Calculated properties

1. rock salt neptunium monoselenide: r2SCAN net spin moment 2.2 μB/atom
2. SnWS3Se (R3m, no. 160): r2SCAN (remark: doubtful: the gap is so narrow that the bands may be crossed or inverted) calculated smallest valence-to-conduction band gap at the same k-point 1.257 eV
3. Cd5ZnS4Te2 (P3m1): HSE06 electron effective mass m* 0.14 mₑ
4. KAcCl4 (Imma): MACE-MPA-0 (machine-learned potential) bulk modulus B_0 22 GPa
5. SiSe2 (C2221): r²SCAN+D3(BJ) calculated smallest valence-to-conduction band gap at the same k-point 2.316 eV
6. beta-chromium(III) phosphate (Cmcm, no. 63), ferromagnetic (010) planes stacked antiferromagnetically: mBJ net spin moment 0.0 μB/atom
7. TaSe5 (Cmcm, no. 63): HSE06+D3(BJ) average volume per atom 23 Å³/atom
8. Ti4N3 (R-3m): PET-MAD-S 1.6 (machine-learned potential) min. optical phonon freq. at Γ (imag. as negative) 125.3 cm-1
9. Hf3ZrS8 (Pmmm, no. 47): r2SCAN mean density of states in a window of roughly ±0.4 eV centred on E_F 0.112 states/eV per atom
10. YCo2Sb2 (I4/mmm, no. 139): LDA bulk modulus B_0 122 GPa
11. CuGa2PS2 (I-4m2), +4.5% uniaxial strain along [001]: TM (remark: doubtful: the cell isn't fully relaxed) calculated bandgap energy 0.7 eV
12. Nb2Ag (P4/nmm, no. 129): r²SCAN+rVV10 average volume per atom 18 Å³/atom
13. Ge2S3H2 (R-3), at 1.5 GPa: RS-DDH calculated smallest valence-to-conduction band gap at the same k-point 3.952 eV
14. CdZn2STe2 (C222), +1% biaxial strain in the (001) plane: HSE06 calculated bandgap energy 0.7 eV
15. WGeO4 (Pnna), +2% biaxial strain in the (001) plane: r2SCAN (remark: doubtful) electron effective mass m* 1.70 mₑ
16. LaCuAuSn2 (I-4m2, no. 119): PET-OMAD-S (machine-learned potential) (remark: without LO-TO splitting) highest-frequency Γ mode without LO–TO splitting 197 cm-1